Simulation summary

gas-phase ligand exchange between BBr3 and BCl3 to form BBr2Cl and BBrCl2 | ωB97X-D3(BJ) | length of the reacting B–Br bond in the first reactant: 1.89 angstrom | MBO of the reacting B–Br bond in reactant 1: 1.38 | Hirshfeld stockholder charge of the first reactant's boron atom: 0.09 e | B–Cl interatomic distance for the bond undergoing reaction in the second reactant: 1.74 angstrom | Mayer bond order of the reacting B-Cl bond in the second reactant: 1.33 | q_Hirshfeld(B) in reactant 2: 0.16 e
transition state for gas-phase ligand exchange between BBr3 and AlI3 to give BBr2I and AlBrI2, step 1 of the 2-step singlet mechanism | ωB97X-D3(BJ) | distance between the B and Br atoms whose bond is broken in the reaction: 1.99 angstrom | Mayer bond order of the reaction's scissile B–Br bond: 1.02 | distance between the Al and I atoms whose bond is broken in the reaction: 2.49 angstrom | Mayer bond order of the reaction's scissile Al–I bond: 1.02 | B-I internuclear distance for the bond formed in going from reactants to products: 2.92 angstrom | bond order (Mayer) of the B–I bond formed on going from reactants to products: 0.29